DFT results

When NaAsP2S6 [P1, triclinic] is calculated with r²SCAN, the ΔEf is -0.45 eV atom⁻¹.

We ran r²SCAN on Hf8C2O [C2/m] and found that its modulus of elasticity in shear is 86 GPa and its modulus of elasticity is 217 GPa.

We ran HSE06, of the electrons alone, at long wavelengths on Zr3TiSn4O12 [R3m] and found that its refr. index is 2.295 and its birefringence Δn is 0.129.

We ran DD-r2SCANH on layered lithium cobaltate and found that its DD-r²SCANH direct–fundamental gap difference Eg,dir − Eg is 0.08 eV.

When SrN4 [I4/mmm, tetragonal] is calculated with r²SCAN (remark: the magnetic order is undecided), the net magnetization is 0.10 μB/atom.

We ran HSE06 on RhAsS [P213, cubic] and found that its calculated min. direct gap is 2.27 eV.

We ran r2SCAN+U on Ni-diopside (CaNiSi2O6) and found that its MFP above which phonons contribute half of κL at 300 K from the Boltzmann transport equation with r²SCAN+U is 26.5 nm and its four-phonon scattering fraction for heat-carrying modes at 300 K from the Boltzmann transport equation with r2SCAN+U is 7.0 %.

We ran r2SCAN+rVV10 on AcIn3 [P63/mmc] and found that its ΔEf is -0.57 eV atom⁻¹.

When SrZrTeO6 [P312, trigonal] is calculated with HSE06, the calculated Eg is 4.65 eV.

When HgGa2SiAs4 [I-42m, tetragonal] is calculated with r2SCAN+rVV10, the decomposition energy ΔEd (compound minus competing phases) is 27 meV per atom.

We ran r²SCAN on Si12C13P [I-4, tetragonal] and found that its ΔEf is -0.23 eV atom⁻¹.

We ran r²SCAN on ZnGe5As2(102) surface [P-4m2, tetragonal] and found that its surface energy σ is 0.90 J/m2.

We ran HSE06 on CuZn2AlTe4 [I-42m, tetragonal] (wavelength: 248) and found that its real part of the complex refractive index at 248 nm from HSE06 bands is 3.27 and its optical birefringence at a wavelength of 248 nm based on the HSE06 electronic structure is 0.022.

When Cu2MgTiO4 [P2/m, monoclinic] is calculated with r²SCAN, the density is 4.84 g/cm^3, the decomposition energy ΔEd (compound minus competing phases) is 27 meV per atom and the crystal binding energy relative to isolated atoms is 5.38 eV atom⁻¹.

When BaInBrF [Cmcm, orthorhombic] is calculated with r²SCAN, the decomposition energy ΔEd (compound minus competing phases) is 73 meV per atom.

We ran r²SCAN on Na2AgAl3Se6 [C2/c, monoclinic] and found that its V/N is 24.8 Å^3/atom.

When TlCu2SbS4 [Ama2, orthorhombic] is calculated with HSE06, the ΔEf is -0.30 eV atom⁻¹.

Experimentally, Fe2O3 (γ (maghemite), cubic) has a saturation moment per atom of 0.48 μB. When iron sesquioxide [Pnnm, orthorhombic] is calculated with r2SCAN+U, the net magnetization is 0.00 μB/atom.

When LiZr2Ir2CuSn2 [R3m, rhombohedral] is calculated with HSE06, the calculated Eg is 1.01 eV.

We ran r²SCAN on Li2ZrWN4 [Pc, monoclinic] and found that its V/N is 12.3 Å^3/atom.

We ran r2SCAN+U on CaThV2O8 [I-4, tetragonal] and found that its V/N is 12.6 Å^3/atom.

We ran HSE06, on the structure from r2SCAN+U, of the electrons alone, at long wavelengths on Be18Al3CrO24 [P-31m, trigonal] and found that its refr. index is 1.746 and its birefringence Δn is 0.029.

We ran r²SCAN on barium gallate(10-11) surface [P-31m, trigonal] and found that its surface energy σ is 1.02 J/m2.

We ran r²SCAN on BaPt3(10-14) surface [R-3m, rhombohedral] and found that its WF is 3.90 eV.

We ran r²SCAN on Ba8Be24O31 [P-6] and found that its V/N is 11.0 Å^3/atom.

We ran r²SCAN on BeGaNS [R3m] and found that its V/N is 12.6 Å^3/atom.

We ran r2SCAN+U on Ni2(PO4)F [C2/c, monoclinic] and found that its density is 4.45 g/cm^3 and its decomposition energy ΔEd (compound minus competing phases) is 18 meV per atom.

When Zr6Al5C9 [P63/mmc, hexagonal] is calculated with r2SCAN+rVV10, the modulus of elasticity in shear is 159 GPa and the modulus of elasticity is 379 GPa.

When Ti2Ni2InSb [I-42d] is calculated with r2SCAN+rVV10, the V/N is 17.0 Å^3/atom.

When β-zirconium(II) iodide (temperature: 900, bands: hse06, carriers: holes, doping: 19) is calculated with r2SCAN's bands fitted to HSE06's (with spin-orbit coupling), the input bandgap (HSE06+SOC) is 0.70 eV.

We ran LDA on Dy6MgSc2HfS14 [P2/m, monoclinic] (compare: mixture) (remark: 4f levels left out) and found that its DFT-LDA bandgap Eg is 0.00 eV.

When CdBe3Te4(102) surface [I-42m, tetragonal] is calculated with r²SCAN, the surface energy σ is 0.34 J/m2.